r²SCAN+rVV10 gives SrMo<sub>6</sub>Se<sub>6</sub> (#147) a shear modulus of 29 GPa and a Young's modulus of 72 GPa.

DFT (r2SCAN) predicts that YPt<sub>5</sub>Al<sub>2</sub> (#139) has a shear modulus of 74 GPa and a Young's modulus of 196 GPa.

r²SCAN+U predicts that K<sub>4</sub>Cu<sub>4</sub>OCl<sub>10</sub> (#15) has a shear modulus of 7 GPa and a Young's modulus of 19 GPa.

DFT (r2SCAN) predicts that CaScO<sub>2</sub> (#166) has a shear modulus of 104 GPa and a Young's modulus of 255 GPa.

DFT (r2SCAN) predicts that Ta<sub>9</sub>N<sub>8</sub> (#187) has a shear modulus of 122 GPa and a Young's modulus of 326 GPa.

DFT (r2SCAN) predicts that cobalt mononitride (#216) has a shear modulus of 55 GPa and a Young's modulus of 151 GPa.

DFT (r2SCAN) predicts that SiSeBr2 (Pna21) has a shear modulus of 4 GPa and a Young's modulus of 10 GPa.

DFT (r2SCAN) gives Y<sub>2</sub>ScZrO<sub>5</sub>N (#157) a shear modulus of 78 GPa and a Young's modulus of 202 GPa.

DFT-PBEsol gives Co<sub>3</sub>Ni<sub>2</sub>Rh<sub>6</sub>Be<sub>2</sub>Al<sub>3</sub> (#123) a shear modulus of 106 GPa and a Young's modulus of 276 GPa.

DFT (r2SCAN) predicts that Zr2MoAl (Fm-3m) has a shear modulus of 43.7 GPa and a Young's modulus of 119 GPa.

DFT (r2SCAN) predicts that CsMn2P2 (I4/mmm) has a shear modulus of 23 GPa and a Young's modulus of 56 GPa.

r²SCAN+rVV10 gives BaSn<sub>2</sub>As<sub>2</sub> (#194) a shear modulus of 31 GPa and a Young's modulus of 75 GPa.

r²SCAN+U gives NaNiMn<sub>12</sub>Fe<sub>3</sub>W<sub>6</sub>O<sub>36</sub> (#1) a shear modulus of 49 GPa and a Young's modulus of 130 GPa.

DFT (r2SCAN) gives KBa<sub>5</sub>Hf<sub>4</sub>OsReO<sub>18</sub> (#10) a shear modulus of 108 GPa and a Young's modulus of 269 GPa.

r²SCAN+rVV10 gives K<sub>2</sub>VO<sub>2</sub>S (#63) a shear modulus of 29 GPa and a Young's modulus of 72 GPa.

r²SCAN+U predicts that V2MoO4 (Cc) has a shear modulus of 93 GPa and a Young's modulus of 240 GPa.

DFT (r2SCAN) gives Mn<sub>2</sub>AlSi<sub>3</sub>B<sub>24</sub> (#31) a shear modulus of 120 GPa and a Young's modulus of 291 GPa.

DFT (r2SCAN) gives Sc2Mn3Co (C2/m) a shear modulus of 61 GPa and a Young's modulus of 148 GPa.

DFT (r2SCAN) gives MgMnSn (P4/nmm) a shear modulus of 30 GPa and a Young's modulus of 76 GPa.

DFT (r2SCAN) gives ZnGa<sub>2</sub>SnN<sub>4</sub> (#33) a shear modulus of 90 GPa and a Young's modulus of 231 GPa.

DFT (r2SCAN) gives NaNi<sub>4</sub>O<sub>8</sub> (#12) a shear modulus of 66 GPa and a Young's modulus of 172 GPa.

DFT (r2SCAN) gives Mn<sub>4</sub>As<sub>2</sub>HBr (#115) a shear modulus of 15 GPa and a Young's modulus of 42 GPa.

DFT (r2SCAN) gives V4MnFe2 (I4/mmm) a shear modulus of 82 GPa and a Young's modulus of 199 GPa.

DFT-PBEsol predicts that ordered Hf<sub>0.5</sub>Ti<sub>0.5</sub> (#221) has a shear modulus of 12 GPa and a Young's modulus of 36 GPa.